Compound & Space group & Theory & Remark & Formation energy referenced to the Pm$\bar{3}$m phases of AgCd and AgLi [meV atom⁻¹] \\
\hline
Ag$_{3}$LiCd$_{2}$ & P$\bar{3}$m1, trigonal & MS2 & doubtful: it includes the strain energy of another functional's geometry & -28.23 \\